Computed values

At the transition-state theory on rev-vdW-DF2//r2SCAN+rVV10 level, Co(CO)3(NO) adsorbed on a-Si3N4 slab terminated by NH2 (4.3 nm⁻²) and NH (4.3 nm⁻²) (supercell area 1.16 nm², p_gas = 10 Pa) (remark: not checked against measurements; one patch of a glass that a learned potential made; the reference surface relaxed to a lower form; the slab has a lower form) shows a log10 of the equilibrium fractional coverage by the intact molecule, ignoring reactions (250 °C) of -9.6.

According to transition-state theory on optB88-vdW//r2SCAN+rVV10, trichloro(cyclopentadienyl)hafnium adsorbed on a full inhibitor layer of butanethiol (bound by BuSH → C4H9S* + ½ H2; 5.7 per nm²) on pristine Ru(0001) (supercell area 1.57 nm², p_gas = 10 Pa) (remark: not checked against measurements; with estimated vibrations) has a log10 of the equilibrium fractional coverage by the intact molecule, ignoring reactions (250 °C) of -8.6.

According to transition-state theory on r2SCAN+rVV10, 1,2-ethanedithiol adsorbed on amorphous HfO2 with 6.7 OH per nm² (1.19 nm² cell, gas at 10 Pa) (remark: not checked against measurements; one patch of a glass that a learned potential made) has a log10 of the equilibrium fractional coverage by the intact molecule, ignoring reactions (250 °C) of -2.5.

At the transition-state theory on rev-vdW-DF2//r2SCAN+rVV10 level, MoOCl4 adsorbed on a full inhibitor layer of aniline (bound by aniline + OH* → C6H6N* + H2O; 4.5 per nm²) on amorphous Al2O3 with 7.2 OH per nm² (1.11 nm² cell, gas at 10 Pa) (remark: not checked against measurements; one patch of a glass that a learned potential made; the adsorbed precursor is ionized, so this holds only at about one per cell; the slab has a lower form; with estimated vibrations) shows a log10 of the equilibrium fractional coverage by the intact molecule, ignoring reactions (400 °C) of -8.3.

At the transition-state theory on rev-vdW-DF2//r2SCAN+rVV10 level, 1,3-diisopropylimidazol-2-ylidene adsorbed on TiN(100) (clean surface) (supercell area 1.16 nm², p_gas = 10 Pa) (remark: not checked against measurements; crowded by its periodic images) shows a log10 of the equilibrium fractional coverage by the intact molecule, ignoring reactions (250 °C) of -0.1.

At the transition-state theory on r2SCAN+rVV10 level, HfCl4 adsorbed on amorphous SiO2 with Si-bound CH3 groups at an areal density of 4.1 nm⁻² (supercell area 1.45 nm², p_gas = 10 Pa) (remark: not checked against measurements; one patch of a glass that a learned potential made; the slab may have a lower form) shows a log10 of the equilibrium fractional coverage by the intact molecule, ignoring reactions (250 °C) of -4.7.

According to transition-state theory on rev-vdW-DF2//r2SCAN+rVV10, pentakis(dimethylamido)tantalum adsorbed on a full inhibitor layer of (dimethylamino)trimethylsilane (bound by SiMe3(NMe2) → SiC5H14N* + ½ H2; 2.0 per nm²), less one molecule per cell, on bare W(110) (1.48 nm² cell, gas at 10 Pa) (remark: not checked against measurements; its electronic state is in doubt; with estimated vibrations) has a log10 of the equilibrium fractional coverage by the intact molecule, ignoring reactions (250 °C) of -5.7.

According to transition-state theory on r2SCAN+rVV10, (cyclopentadienyl)tris(dimethylamido)hafnium adsorbed on a-Si2N2O with mixed termination (1.7 NH2 + 3.4 OH + 3.4 NH per nm²) (supercell area 1.18 nm², p_gas = 10 Pa) (remark: not checked against measurements; one patch of a glass that a learned potential made; the slab has a lower form) has a log10 of the equilibrium fractional coverage by the intact molecule, ignoring reactions (250 °C) of -6.6.

At the transition-state theory on rev-vdW-DF2//r2SCAN+rVV10 level, (dimethylamino)trimethylsilane adsorbed on SiC (4H polytype, (0001) surface, one OH bound to each top Si) (supercell area 0.98 nm², p_gas = 10 Pa) (remark: not checked against measurements; on the hexagonally stacked one of this polytype's two terraces) shows a log10 of the equilibrium fractional coverage by the intact molecule, ignoring reactions (250 °C) of -9.2.

According to transition-state theory on rev-vdW-DF2//r2SCAN+rVV10, bis(ethylcyclopentadienyl)ruthenium adsorbed on a full inhibitor layer of bis(dimethylamino)dimethylsilane (bound by SiMe2(NMe2)2 + H* → SiC4H12N* + C2H7N; 2.3 per nm²), less one molecule per cell, on hydroxylated monoclinic ZrO2(-111) facet bearing 4.5 bridging OH groups per square nanometer (supercell area 1.33 nm², p_gas = 10 Pa) (remark: not checked against measurements; with estimated vibrations) has a log10 of the equilibrium fractional coverage by the intact molecule, ignoring reactions (250 °C) of -5.6.

At the transition-state theory on HSE06-D3(BJ)//r2SCAN+rVV10 level, MoO2Cl2 adsorbed on a full inhibitor layer of acetic acid (bound by AcOH + OH* → C2H3O2* + H2O; 4.1 per nm²), less one molecule per cell, on amorphous TiO2 surface bearing 4.1 OH groups per nm² (supercell area 1.46 nm², p_gas = 10 Pa) (remark: not checked against measurements; one patch of a glass that a learned potential made; with estimated vibrations) shows a log10 of the equilibrium fractional coverage by the intact molecule, ignoring reactions (400 °C) of -5.0.

At the transition-state theory on r2SCAN+rVV10 level, H2O adsorbed on a full inhibitor layer of acetylacetone (enol) (bound by Hacac + OH* → C5H7O2* + H2O; 3.1 per nm²) on amorphous Ta2O5 surface bearing 4.7 OH groups per nm² (supercell area 1.27 nm², p_gas = 10 Pa) (remark: this method missed its lab check on layers' densities and losses; one patch of a glass that a learned potential made; the slab has a lower form) shows a log10 of the equilibrium fractional coverage by the intact molecule, ignoring reactions (250 °C) of -6.3.

At the transition-state theory on rev-vdW-DF2//r2SCAN+rVV10 level, butyl(dimethylamino)dimethylsilane adsorbed on pristine Mo(110) (supercell area 1.12 nm², p_gas = 10 Pa) (remark: this method missed its lab check on desorption; crowded by its periodic images) shows a log10 of the equilibrium fractional coverage by the intact molecule, ignoring reactions (250 °C) of -2.5.

At the transition-state theory on optB88-vdW//r2SCAN+rVV10 level, (cyclopentadienyl)tris(dimethylamido)hafnium adsorbed on a full inhibitor layer of pyrrole (bound by pyrrole → C4H4N* + ½ H2; 4.0 per nm²) on pristine Cu(111) (supercell area 1.48 nm², p_gas = 10 Pa) (remark: not checked against measurements; with estimated vibrations) shows a log10 of the equilibrium fractional coverage by the intact molecule, ignoring reactions (250 °C) of -5.2.

According to transition-state theory on HSE06-D3(BJ)//r2SCAN+rVV10, H2O adsorbed on a full inhibitor layer of butylphosphonic acid (bound by BuPO3H2 + OH* → PC4H10O3* + H2O; 5.6 per nm²) on Cu2O(100) with a bridging OH density of 5.6 nm⁻², as a model of the native oxide on Cu (supercell area 1.43 nm², p_gas = 10 Pa) (remark: r2SCAN+rVV10 missed its lab check on layers' densities and losses) has a log10 of the equilibrium fractional coverage by the intact molecule, ignoring reactions (250 °C) of -8.6.

According to transition-state theory on r2SCAN+rVV10, SiH4 adsorbed on bare Si(100) slab with buckled Si–Si dimers in p(2×2) periodicity (supercell area 1.18 nm², p_gas = 10 Pa) has a log10 of the equilibrium fractional coverage by the intact molecule, ignoring reactions (250 °C) of -6.9.